DFT results

alpha-Al2O3, pair made of a Ca-for-Al substitution and a F-for-O substitution, minimum-energy configuration at every charge state | DFT-r2SCAN (remark: not checked against measurements) | algebraically smallest eigenvalue of Pij, the elastic dipole tensor, in the 0 charge state (positive if the crystal expands) 14.8 eV | intermediate eigenvalue of the elastic dipole tensor in charge state 0 (positive for lattice expansion) 20.9 eV | largest principal value of the elastic dipole tensor in charge state 0 (positive for lattice expansion) 24.8 eV
wurtzite AlN [P6_3mc], pair made of an O-for-N substitution and a S-for-N substitution, minimum-energy configuration at every charge state | DFT-HSE06 (remark: the pair may not be bound; not checked against measurements) | algebraically smallest eigenvalue of Pij, the elastic dipole tensor, in the +2 charge state with EF at the valence-band edge (positive if the crystal expands) 9.9 eV | P2 (principal elastic dipole components ordered P1 ≤ P2 ≤ P3, positive = expansive), q = +2, EF = E_VBM 10.0 eV | maximum eigenvalue of the elastic dipole tensor Pij for q = +2 and EF = E_VBM (positive = expansive) 24.1 eV
diamond (C), pair made of substitutional Mg and substitutional Sn, minimum-energy configuration at every charge state | DFT-r2SCAN | algebraically smallest eigenvalue of Pij, the elastic dipole tensor, in the 0 charge state (positive if the crystal expands) 32.4 eV | intermediate eigenvalue of the elastic dipole tensor in charge state 0 (positive for lattice expansion) 80.7 eV | largest principal value of the elastic dipole tensor in charge state 0 (positive for lattice expansion) 80.7 eV
4H-SiC, pair made of a Be-for-Si substitution and a Cl-for-C substitution, minimum-energy configuration at every charge state | DFT-r2SCAN (remark: not checked against measurements) | algebraically smallest eigenvalue of Pij, the elastic dipole tensor, in the -1 charge state with EF at the valence-band edge (positive if the crystal expands) 10.2 eV | P2 (principal elastic dipole components ordered P1 ≤ P2 ≤ P3, positive = expansive), q = -1, EF = E_VBM 13.5 eV | maximum eigenvalue of the elastic dipole tensor Pij for q = -1 and EF = E_VBM (positive = expansive) 15.9 eV
diamond cubic Si [Fd-3m], pair made of substitutional Sn and substitutional Zn, minimum-energy configuration at every charge state | DD-r²SCAN | algebraically smallest eigenvalue of Pij, the elastic dipole tensor, in the -1 charge state with EF at the valence-band edge (positive if the crystal expands) 1.9 eV | P2 (principal elastic dipole components ordered P1 ≤ P2 ≤ P3, positive = expansive), q = -1, EF = E_VBM 10.6 eV | maximum eigenvalue of the elastic dipole tensor Pij for q = -1 and EF = E_VBM (positive = expansive) 10.6 eV
zinc blende BN, pair made of a Be-for-B substitution and a C-for-N substitution, minimum-energy configuration at every charge state | DFT-r2SCAN (remark: not checked against measurements) | algebraically smallest eigenvalue of Pij, the elastic dipole tensor, in the -1 charge state with EF at the valence-band edge (positive if the crystal expands) 7.5 eV | P2 (principal elastic dipole components ordered P1 ≤ P2 ≤ P3, positive = expansive), q = -1, EF = E_VBM 13.8 eV | maximum eigenvalue of the elastic dipole tensor Pij for q = -1 and EF = E_VBM (positive = expansive) 13.8 eV
zircon (ZrSiO4), pair made of an Al-for-Si substitution and a H interstitial defect, minimum-energy configuration at every charge state | DFT-HSE06 (remark: the pair may not be bound; not checked against measurements) | algebraically smallest eigenvalue of Pij, the elastic dipole tensor, in the -2 charge state with EF at the valence-band edge (positive if the crystal expands) 6.7 eV | P2 (principal elastic dipole components ordered P1 ≤ P2 ≤ P3, positive = expansive), q = -2, EF = E_VBM 10.5 eV | maximum eigenvalue of the elastic dipole tensor Pij for q = -2 and EF = E_VBM (positive = expansive) 26.8 eV
CaF2 [Fm-3m], interstitial B, in the lowest form on its migration path | DFT-r2SCAN (remark: a rival form or path lies close; the supercell may bias an open shell's anisotropy; not checked against measurements) | algebraically smallest eigenvalue of Pij, the elastic dipole tensor, in the -1 charge state with EF at the valence-band edge (positive if the crystal expands) 9.5 eV | P2 (principal elastic dipole components ordered P1 ≤ P2 ≤ P3, positive = expansive), q = -1, EF = E_VBM 14.3 eV | maximum eigenvalue of the elastic dipole tensor Pij for q = -1 and EF = E_VBM (positive = expansive) 14.3 eV
monoclinic HfO2, pair made of a Si-for-Hf substitution and a Si-for-Hf substitution, minimum-energy configuration at every charge state | DFT-r2SCAN (remark: not checked against measurements) | algebraically smallest eigenvalue of Pij, the elastic dipole tensor, in the 0 charge state (positive if the crystal expands) -14.9 eV | intermediate eigenvalue of the elastic dipole tensor in charge state 0 (positive for lattice expansion) -9.4 eV | largest principal value of the elastic dipole tensor in charge state 0 (positive for lattice expansion) 4.2 eV
wurtzite BeO, pair made of a Li-for-Be substitution and a Li-for-Be substitution, minimum-energy configuration at every charge state | DD-r²SCAN (remark: not checked against measurements) | algebraically smallest eigenvalue of Pij, the elastic dipole tensor, in the +1 charge state with EF at the valence-band edge (positive if the crystal expands) 4.5 eV | P2 (principal elastic dipole components ordered P1 ≤ P2 ≤ P3, positive = expansive), q = +1, EF = E_VBM 22.5 eV | maximum eigenvalue of the elastic dipole tensor Pij for q = +1 and EF = E_VBM (positive = expansive) 26.6 eV
theta-TaN, pair made of an As-for-N substitution and a N vacancy, lowest-energy structure on the migration pathway | DFT-PBEsol (remark: a rival form or path lies close; a doubtful electronic state; not checked against measurements) | minimum principal component of the elastic dipole tensor (positive = expansive) 29.4 eV | median of the three elastic dipole tensor eigenvalues (positive when the crystal tends to expand) 29.4 eV | largest eigenvalue of the defect force-dipole tensor (positive when the defect expands the lattice) 31.3 eV
CuAu-I ordered In0.5Ga0.5As [P-4m2], pair made of a Se-for-As substitution and an As vacancy, ordered alloy, at the energy minimum of the migration path | DFT-HSE06 (remark: the pair may not be bound; a rival form or path lies close; not checked against measurements) | algebraically smallest eigenvalue of Pij, the elastic dipole tensor, in the +2 charge state with EF at the valence-band edge (positive if the crystal expands) -6.8 eV | P2 (principal elastic dipole components ordered P1 ≤ P2 ≤ P3, positive = expansive), q = +2, EF = E_VBM -2.6 eV | maximum eigenvalue of the elastic dipole tensor Pij for q = +2 and EF = E_VBM (positive = expansive) 6.3 eV
hexagonal La2O3 [P-3m1], Hf on La's site next to Y on La's site, in its lowest form at each charge | DFT-HSE06 (remark: the supercell may bias an open shell's anisotropy; not checked against measurements) | algebraically smallest eigenvalue of Pij, the elastic dipole tensor, in the 0 charge state (positive if the crystal expands) -10.6 eV | intermediate eigenvalue of the elastic dipole tensor in charge state 0 (positive for lattice expansion) -5.6 eV | largest principal value of the elastic dipole tensor in charge state 0 (positive for lattice expansion) 0.9 eV
hexagonal GeO2, pair made of an Al-for-Ge substitution and an Y-for-Ge substitution, minimum-energy configuration at every charge state | DFT-HSE06 (remark: the supercell may bias an open shell's anisotropy; not checked against measurements) | algebraically smallest eigenvalue of Pij, the elastic dipole tensor, in the -1 charge state with EF at the valence-band edge (positive if the crystal expands) 3.8 eV | P2 (principal elastic dipole components ordered P1 ≤ P2 ≤ P3, positive = expansive), q = -1, EF = E_VBM 5.4 eV | maximum eigenvalue of the elastic dipole tensor Pij for q = -1 and EF = E_VBM (positive = expansive) 9.8 eV
rock salt ZrN [Fm-3m], pair made of a Cu-for-Zr substitution and a Zr vacancy, lowest-energy structure on the migration pathway | DFT-r2SCAN (remark: not checked against measurements) | minimum principal component of the elastic dipole tensor (positive = expansive) -2.7 eV | median of the three elastic dipole tensor eigenvalues (positive when the crystal tends to expand) -1.4 eV | largest eigenvalue of the defect force-dipole tensor (positive when the defect expands the lattice) -1.3 eV
zinc-blende SiGe [F-43m], Tc on Si's site, an ordered alloy, in its lowest form at each charge | DD-r²SCAN (remark: not checked against measurements) | algebraically smallest eigenvalue of Pij, the elastic dipole tensor, in the 0 charge state (positive if the crystal expands) 1.1 eV | intermediate eigenvalue of the elastic dipole tensor in charge state 0 (positive for lattice expansion) 1.1 eV | largest principal value of the elastic dipole tensor in charge state 0 (positive for lattice expansion) 2.3 eV
rutile SnO2 [P4_2/mnm], pair made of a Nb-for-Sn substitution and a Sn vacancy, lowest-energy structure on the migration pathway | DFT-r2SCAN (remark: not checked against measurements) | algebraically smallest eigenvalue of Pij, the elastic dipole tensor, in the -3 charge state with EF at the valence-band edge (positive if the crystal expands) 4.4 eV | P2 (principal elastic dipole components ordered P1 ≤ P2 ≤ P3, positive = expansive), q = -3, EF = E_VBM 10.1 eV | maximum eigenvalue of the elastic dipole tensor Pij for q = -3 and EF = E_VBM (positive = expansive) 11.7 eV
wurtzite GaN, pair made of a Cd-for-Ga substitution and a F interstitial defect, minimum-energy configuration at every charge state | DFT-HSE06 (remark: the spin is unsure; not checked against measurements) | algebraically smallest eigenvalue of Pij, the elastic dipole tensor, in the 0 charge state (positive if the crystal expands) 19.5 eV | intermediate eigenvalue of the elastic dipole tensor in charge state 0 (positive for lattice expansion) 20.7 eV | largest principal value of the elastic dipole tensor in charge state 0 (positive for lattice expansion) 31.6 eV
zinc blende AlAs [F-43m], pair made of a C-for-As substitution and a Te-for-As substitution, minimum-energy configuration at every charge state | DFT-HSE06 (remark: not checked against measurements) | algebraically smallest eigenvalue of Pij, the elastic dipole tensor, in the 0 charge state (positive if the crystal expands) -9.4 eV | intermediate eigenvalue of the elastic dipole tensor in charge state 0 (positive for lattice expansion) -9.4 eV | largest principal value of the elastic dipole tensor in charge state 0 (positive for lattice expansion) -8.0 eV
cubic Y2O3 [Ia-3], Al on Y's site next to a vacancy of Y, in its lowest form at each charge | DFT-HSE06 (remark: not checked against measurements) | algebraically smallest eigenvalue of Pij, the elastic dipole tensor, in the -3 charge state with EF at the valence-band edge (positive if the crystal expands) -6.2 eV | P2 (principal elastic dipole components ordered P1 ≤ P2 ≤ P3, positive = expansive), q = -3, EF = E_VBM 4.4 eV | maximum eigenvalue of the elastic dipole tensor Pij for q = -3 and EF = E_VBM (positive = expansive) 16.5 eV
β-Ga2O3 [C2/m], vanadium-for-Ga substitution, minimum-energy configuration at every charge state | DFT-r2SCAN (remark: the supercell may bias an open shell's anisotropy; not checked against measurements) | algebraically smallest eigenvalue of Pij, the elastic dipole tensor, in the +1 charge state with EF at the valence-band edge (positive if the crystal expands) -2.0 eV | P2 (principal elastic dipole components ordered P1 ≤ P2 ≤ P3, positive = expansive), q = +1, EF = E_VBM 0.0 eV | maximum eigenvalue of the elastic dipole tensor Pij for q = +1 and EF = E_VBM (positive = expansive) 0.3 eV
zinc blende InP, pair made of a C-for-P substitution and a Se-for-P substitution, minimum-energy configuration at every charge state | DFT-r2SCAN | algebraically smallest eigenvalue of Pij, the elastic dipole tensor, in the 0 charge state (positive if the crystal expands) -6.6 eV | intermediate eigenvalue of the elastic dipole tensor in charge state 0 (positive for lattice expansion) -6.5 eV | largest principal value of the elastic dipole tensor in charge state 0 (positive for lattice expansion) -5.6 eV
B1 MgO, pair made of a Li-for-Mg substitution and a Na-for-Mg substitution, minimum-energy configuration at every charge state | DFT-HSE06 (remark: the supercell may bias an open shell's anisotropy; not checked against measurements) | algebraically smallest eigenvalue of Pij, the elastic dipole tensor, in the 0 charge state (positive if the crystal expands) 2.8 eV | intermediate eigenvalue of the elastic dipole tensor in charge state 0 (positive for lattice expansion) 6.0 eV | largest principal value of the elastic dipole tensor in charge state 0 (positive for lattice expansion) 11.0 eV
wurtzite ZnO [P6_3mc], pair made of a Cu-for-Zn substitution and a S-for-O substitution, minimum-energy configuration at every charge state | DFT-r2SCAN (remark: not checked against measurements) | algebraically smallest eigenvalue of Pij, the elastic dipole tensor, in the 0 charge state (positive if the crystal expands) 8.7 eV | intermediate eigenvalue of the elastic dipole tensor in charge state 0 (positive for lattice expansion) 9.6 eV | largest principal value of the elastic dipole tensor in charge state 0 (positive for lattice expansion) 12.2 eV
sphalerite ZnSe, zinc divacancy, minimum-energy configuration at every charge state | DFT-r2SCAN (remark: the pair may not be bound; not checked against measurements) | algebraically smallest eigenvalue of Pij, the elastic dipole tensor, in the -4 charge state with EF at the valence-band edge (positive if the crystal expands) -7.8 eV | P2 (principal elastic dipole components ordered P1 ≤ P2 ≤ P3, positive = expansive), q = -4, EF = E_VBM -7.0 eV | maximum eigenvalue of the elastic dipole tensor Pij for q = -4 and EF = E_VBM (positive = expansive) -6.8 eV
β-Si3N4, pair made of a C-for-Si substitution and a Ti-for-Si substitution, minimum-energy configuration at every charge state | DD-r²SCAN (remark: the supercell may bias an open shell's anisotropy; not checked against measurements) | algebraically smallest eigenvalue of Pij, the elastic dipole tensor, in the +1 charge state with EF at the valence-band edge (positive if the crystal expands) -4.6 eV | P2 (principal elastic dipole components ordered P1 ≤ P2 ≤ P3, positive = expansive), q = +1, EF = E_VBM -2.9 eV | maximum eigenvalue of the elastic dipole tensor Pij for q = +1 and EF = E_VBM (positive = expansive) 17.1 eV
hafnon (HfSiO4), S interstitial defect, lowest-energy structure on the migration pathway | DFT-PBEsol (remark: not checked against measurements) | algebraically smallest eigenvalue of Pij, the elastic dipole tensor, in the +2 charge state with EF at the valence-band edge (positive if the crystal expands) 3.6 eV | P2 (principal elastic dipole components ordered P1 ≤ P2 ≤ P3, positive = expansive), q = +2, EF = E_VBM 16.7 eV | maximum eigenvalue of the elastic dipole tensor Pij for q = +2 and EF = E_VBM (positive = expansive) 29.2 eV
cuprite Cu2O, pair made of a Na-for-Cu substitution and a H interstitial defect, minimum-energy configuration at every charge state | DFT-HSE06 (remark: the supercell may bias an open shell's anisotropy; not checked against measurements) | algebraically smallest eigenvalue of Pij, the elastic dipole tensor, in the 0 charge state (positive if the crystal expands) 5.3 eV | intermediate eigenvalue of the elastic dipole tensor in charge state 0 (positive for lattice expansion) 6.7 eV | largest principal value of the elastic dipole tensor in charge state 0 (positive for lattice expansion) 8.8 eV
c-BAs, pair made of a Si-for-B substitution and a B vacancy, minimum-energy configuration at every charge state | DFT-r2SCAN (remark: not checked against measurements) | algebraically smallest eigenvalue of Pij, the elastic dipole tensor, in the -1 charge state with EF at the valence-band edge (positive if the crystal expands) 2.9 eV | P2 (principal elastic dipole components ordered P1 ≤ P2 ≤ P3, positive = expansive), q = -1, EF = E_VBM 12.4 eV | maximum eigenvalue of the elastic dipole tensor Pij for q = -1 and EF = E_VBM (positive = expansive) 14.1 eV
HfZrO4 [Pc], La on Hf's site next to La on Zr's site, an ordered alloy, in its lowest form at each charge | DFT-HSE06 (remark: the pair may not be bound; not checked against measurements) | algebraically smallest eigenvalue of Pij, the elastic dipole tensor, in the -2 charge state with EF at the valence-band edge (positive if the crystal expands) 30.9 eV | P2 (principal elastic dipole components ordered P1 ≤ P2 ≤ P3, positive = expansive), q = -2, EF = E_VBM 37.2 eV | maximum eigenvalue of the elastic dipole tensor Pij for q = -2 and EF = E_VBM (positive = expansive) 51.4 eV
sinoite (Si2N2O), pair made of an Al-for-Si substitution and a P-for-Si substitution, minimum-energy configuration at every charge state | HSEsol (remark: the pair may not be bound; not checked against measurements) | algebraically smallest eigenvalue of Pij, the elastic dipole tensor, in the -2 charge state with EF at the valence-band edge (positive if the crystal expands) 6.4 eV | P2 (principal elastic dipole components ordered P1 ≤ P2 ≤ P3, positive = expansive), q = -2, EF = E_VBM 15.6 eV | maximum eigenvalue of the elastic dipole tensor Pij for q = -2 and EF = E_VBM (positive = expansive) 20.4 eV
rhombohedral LaAlO3 [R-3c], interstitial C, in the lowest form on its migration path | DFT-HSE06 (remark: rough, as the host's stress is far from linear; a rival form or path lies close; not checked against measurements) | algebraically smallest eigenvalue of Pij, the elastic dipole tensor, in the -2 charge state with EF at the valence-band edge (positive if the crystal expands) 12.7 eV | P2 (principal elastic dipole components ordered P1 ≤ P2 ≤ P3, positive = expansive), q = -2, EF = E_VBM 25.9 eV | maximum eigenvalue of the elastic dipole tensor Pij for q = -2 and EF = E_VBM (positive = expansive) 33.6 eV